* NbTaLi₂O₆ (R3), neutral lithium monovacancy (V_Li) (site 2 of 2), 40-atom simulation cell: PW91 net spin moment of the cell 0.999 μB, largest spin moment on one atom 0.073 μB
* AlIn₂N₃ (P3m1), cadmium-on-aluminum substitution (Cd_Al), on 1 of 4 sublattice sites: PBEsol (remark: doubtful) net spin moment of the cell 0.422 μB, largest spin moment on one atom 0.054 μB
* PbLi₈O₆ (R-3), neutral interstitial lithium (Liᵢ), 30-atom simulation cell: LDA (remark: doubtful) net spin moment of the cell 0.000 μB, largest spin moment on one atom 0.000 μB
* CsCdBr3 (P63/mmc), Sb substituting for Cd, 1 in 6: SCAN (remark: doubtful) net spin moment of the cell 1 μB
* fluorite-type CrH₂, hafnium-on-chromium substitution (Hf_Cr), on 1 of 8 sublattice sites: PBEsol (remark: not the ground state; doubtful) net spin moment of the cell 6.795 μB
* AlGa₂P₂As (P3m1), tin-on-arsenic substitution (Sn_As), on 1 of 4 sublattice sites: PBE+D3(BJ) (remark: doubtful: the moment doesn't fit the electron count, so bands are partly filled on this k-mesh) net spin moment of the cell 0.555 μB, largest spin moment on one atom 0.093 μB
* defect chalcopyrite Al₂CdS₄, gold-on-cadmium substitution (Au_Cd), on 1 of 5 sublattice sites: r²SCAN net spin moment of the cell 1 μB, largest spin moment on one atom 0.292 μB
* ordered In₀.₅Al₀.₅N (P3m1), neutral indium monovacancy (V_In), 36-atom simulation cell: PBEsol net spin moment of the cell 2.997 μB, largest spin moment on one atom 0.444 μB
* Zn₃Si₂GeN₆ (P31m), gallium-on-silicon substitution (Ga_Si), on 1 of 6 sublattice sites: PBE (remark: doubtful) net spin moment of the cell 0.006 μB, largest spin moment on one atom 0.001 μB
* VNbO₅ (Cc), neutral niobium monovacancy (v_Nb), 28-atom simulation cell: PBE+U (remark: doubtful) net spin moment of the cell 5 μB, largest spin moment on one atom 1.435 μB
* tetragonal TiPbO₃ (P4mm), hydrogen-on-oxygen substitution (H_O) (next to 1 Ti), x_H = 16.7%: PBE (remark: doubtful: the moment doesn't fit the electron count, so bands are partly filled on this k-mesh) net spin moment of the cell 0.759 μB, largest spin moment on one atom 0.456 μB
* ilmenite-type TiZnO₃ (R-3), antimony-on-titanium substitution (Sb_Ti), on 1 of 8 sublattice sites: PBE net spin moment of the cell 0.999 μB, largest spin moment on one atom 0.188 μB
* AlSc₂InN₄ (P-4m2), neutral aluminum monovacancy (V_Al), 32-atom simulation cell: LAK net spin moment of the cell 1 μB, largest spin moment on one atom 0.172 μB
* AlAs (I-4m2), neutral arsenic monovacancy (V_As), biaxially strained by -1% in the (001) plane, cell of 32 atoms: PBEsol (remark: doubtful: the moment doesn't fit the electron count, so bands are partly filled on this k-mesh) net spin moment of the cell 0.884 μB, largest spin moment on one atom 0.039 μB
* CuPt-type In₀.₅Al₀.₅P, lead-on-indium substitution (Pb_In), on 1 of 7 sublattice sites: PBE net spin moment of the cell 0.926 μB, largest spin moment on one atom 0.128 μB
* goethite (HFeO2) (Pnma), neutral H interstitial, 32-atom cell: PBEsol (remark: doubtful: the moment doesn't fit the electron count, so bands are partly filled on this k-mesh) net spin moment of the cell 0.617 μB, largest spin moment on one atom 3.666 μB
* β-Si₃N₄, neutral nitrogen monovacancy (V_N) (site 2 of 2), 28-atom simulation cell: PBE net spin moment of the cell 1 μB, largest spin moment on one atom 0.051 μB
* AlInAsSb (R3m), neutral aluminum antisite on the antimony site (Al_Sb), 28-atom simulation cell: PBE+D3(BJ) net spin moment of the cell 0.000 μB, largest spin moment on one atom 0.000 μB
* ZrGeSi₄N₈ (C2/m), neutral zirconium monovacancy (V_Zr), 56-atom simulation cell: WC (remark: doubtful: the moment doesn't fit the electron count, so bands are partly filled on this k-mesh) net spin moment of the cell 3.433 μB, largest spin moment on one atom 0.335 μB
* InGaAl2N4 (P-42m), neutral In vacancy, 32-atom cell: LDA net spin moment of the cell 3 μB, largest spin moment on one atom 0.464 μB
* ZnO, nitrogen-on-oxygen substitution (N_O), x_N = 5.56%: LDA (remark: doubtful) net spin moment of the cell 0.963 μB
* Lu₂MgS₄ (I4₁/amd), silver-on-magnesium substitution (Ag_Mg), on 1 of 4 sublattice sites: PBEsol (remark: doubtful) net spin moment of the cell 0.163 μB, largest spin moment on one atom 0.027 μB
* ZnK₄P₂ (R-3m), neutral zinc monovacancy (V_Zn), 28-atom simulation cell: PBE net spin moment of the cell 2 μB, largest spin moment on one atom 0.268 μB
* Sc₂YN₃ (Cmcm), carbon-on-nitrogen substitution (C_N) (next to 4 Sc and 2 Y), x_C = 4.17%: PBE (remark: doubtful) net spin moment of the cell 0.222 μB, largest spin moment on one atom 0.076 μB
* Mg2OsH6 (Fm-3m), Sc substituting for Mg, 1 in 16: PBE (remark: doubtful) net spin moment of the cell 0.335 μB, largest spin moment on one atom 0.080 μB
* ZrHfSi₂O₈ (I-4m2), nitrogen-on-oxygen substitution (N_O) (site 1 of 2), x_N = 12.5%: r²SCAN net spin moment of the cell 1 μB, largest spin moment on one atom 0.558 μB
* Na2TaO3 (C2/m), Ca substituting for Na (site 2 of 3), 1 in 12: r²SCAN net spin moment of the cell 1 μB, largest spin moment on one atom 0.139 μB
* ε-FeSi, arsenic-on-silicon substitution (As_Si), on 1 of 16 sublattice sites: r²SCAN (remark: doubtful: the moment doesn't fit the electron count, so bands are partly filled on this k-mesh) net spin moment of the cell 15.96 μB, largest spin moment on one atom 1.751 μB
* InTe (P6₃/mmc), cadmium-on-indium substitution (Cd_In), on 1 of 16 sublattice sites: r2SCAN+rVV10 (remark: doubtful: the moment doesn't fit the electron count, so bands are partly filled on this k-mesh) net spin moment of the cell 0.555 μB, largest spin moment on one atom 0.026 μB
* AlBP₂, silicon-on-aluminum substitution (Si_Al) in a sheet, on 1 of 8 sublattice sites: PBEsol+U net spin moment of the cell 1 μB, largest spin moment on one atom 0.124 μB
* TiMg₂O₄ (P4₁22), nitrogen-on-oxygen substitution (N_O) (next to 3 Mg and 1 Ti), on 1 of 16 sublattice sites: PBE+U net spin moment of the cell 1 μB, largest spin moment on one atom 0.664 μB
* ordered Mg₀.₁₂₅Zn₀.₈₇₅O (Amm2), silver-on-zinc substitution (Ag_Zn) (site 3 of 4), on 1 of 14 sublattice sites: PBEsol net spin moment of the cell 0.997 μB, largest spin moment on one atom 0.257 μB